[MACE-MPA-0 (machine-learned potential)] SnGe₃S₂Te₂ (R-3m) (remark: without LO-TO splitting): maximum zone-center phonon frequency (no LO-TO splitting) = 203 cm-1
[PBEsol] intermetallic Ta₂CrOs (P4/mmm) (remark: without LO-TO splitting): maximum zone-center phonon frequency (no LO-TO splitting) = 283 cm-1
[PET-OMat-S (machine-learned potential)] magnesium manganese mercury telluride MgMn₂Hg₂Te₅ (Cm) (remark: without LO-TO splitting): maximum zone-center phonon frequency (no LO-TO splitting) = 240 cm-1
[PET-OMat-S (machine-learned potential)] Mg₆La₂SiGe (Amm2) (remark: without LO-TO splitting): maximum zone-center phonon frequency (no LO-TO splitting) = 337 cm-1
[PET-MAD-S 1.6 (machine-learned potential)] AgGe₂P₃ (Cc) (remark: without LO-TO splitting): maximum zone-center phonon frequency (no LO-TO splitting) = 380 cm-1
[PBEsol] titanium iridium germanide TiIr₄Ge₃ (I4/mmm) (remark: without LO-TO splitting): maximum zone-center phonon frequency (no LO-TO splitting) = 249 cm-1
[SevenNet-0 (machine-learned potential)] lithium cobalt nitride LiCoN (Pmn2₁) (remark: without LO-TO splitting): maximum zone-center phonon frequency (no LO-TO splitting) = 500 cm-1
[MACE-MPA-0 (machine-learned potential)] YBa₄SbO₈ (Cmmm) (remark: without LO-TO splitting): maximum zone-center phonon frequency (no LO-TO splitting) = 693 cm-1
[PET-OMat-S (machine-learned potential)] lanthanum manganese phosphide LaMnP₂ (R-3m) (remark: without LO-TO splitting): maximum zone-center phonon frequency (no LO-TO splitting) = 340 cm-1
[MACE-MPA-0+D3(BJ) (machine-learned potential)] lithium tantalum sulfide LiTaS₃ (Pnma) (remark: without LO-TO splitting): maximum zone-center phonon frequency (no LO-TO splitting) = 472 cm-1
[PBEsol] intermetallic TiMo₈ (I4/mmm) (remark: without LO-TO splitting): maximum zone-center phonon frequency (no LO-TO splitting) = 284 cm-1
[r2SCAN+D3(BJ)] C₁₄H₄S₁₂ (P-1), at 6 GPa (remark: without LO-TO splitting): maximum zone-center phonon frequency (no LO-TO splitting) = 3201 cm-1
[SevenNet-0 (machine-learned potential)] zinc hafnium lead oxide Zn₂HfPbO₆ (R3) (remark: without LO-TO splitting): maximum zone-center phonon frequency (no LO-TO splitting) = 684 cm-1
[rev-vdW-DF2] CdGeSe (P3m1) (remark: without LO-TO splitting): maximum zone-center phonon frequency (no LO-TO splitting) = 158 cm-1
[PBEsol] Co₂SSe (I-42d) (remark: without LO-TO splitting): maximum zone-center phonon frequency (no LO-TO splitting) = 440 cm-1
[PBEsol] indium aluminum boride In₃AlB₈ (P6/mmm) (remark: without LO-TO splitting): maximum zone-center phonon frequency (no LO-TO splitting) = 789 cm-1
[PET-OMAD-S+D3(BJ) (machine-learned potential)] Hf₂N₂BrI (Pmm2) (remark: without LO-TO splitting): maximum zone-center phonon frequency (no LO-TO splitting) = 676 cm-1
[PET-MAD-S 1.6 (machine-learned potential)] intermetallic TaRu₂ (P6₄22) (remark: without LO-TO splitting): maximum zone-center phonon frequency (no LO-TO splitting) = 240 cm-1
[vdW-DF2] InGaAs2 (P3m1), on the lattice of InGaSb2 (remark: without LO-TO splitting): maximum zone-center phonon frequency (no LO-TO splitting) = 147 cm-1
[r²SCAN] intermetallic TaCu (R-3m) (remark: without LO-TO splitting): maximum zone-center phonon frequency (no LO-TO splitting) = 207 cm-1
[r²SCAN] RhCo3Ni2Pt6 (I4/mmm) (remark: doubtful; without LO-TO splitting): maximum zone-center phonon frequency (no LO-TO splitting) = 248 cm-1
[PBEsol] intermetallic NiAu₄Cu₃ (Pmmm) (remark: without LO-TO splitting): maximum zone-center phonon frequency (no LO-TO splitting) = 214 cm-1
[MACE-MPA-0 (machine-learned potential)] Y₃AsOS₂ (C2/m) (remark: without LO-TO splitting): maximum zone-center phonon frequency (no LO-TO splitting) = 414 cm-1
[r2SCAN+D3(BJ)] C32H16O6 (P21/c), at 1 GPa (remark: without LO-TO splitting): maximum zone-center phonon frequency (no LO-TO splitting) = 3234 cm-1